Calculated properties

Q: What does DFT-PBE give for Sr5Al9 in No. 166 ((0001) in-plane biaxial strain of -2%)?
A: The density of states within about 0.4 eV of the Fermi energy is 0.466 states/eV per atom, the energy relative to the unstrained structure is 7.061 meV/atom and the average in-plane stress (tensile positive) is -2.178 GPa.